First-principles data

formula	space group	case	method	calculated electronic band gap [eV]
Ga7P2As4Sb	R3m	-	HSE06 hybrid DFT	0.55
IKO6Pt	P312, #149	-	HSE06 hybrid DFT	3.49
Cd4SeSPo2	Ama2	-	HISS	0.77
NbSe7TeW3	P3m1, #156	+1.5% uniaxial strain parallel to [1-100]	HSE06+D3(BJ)	0.00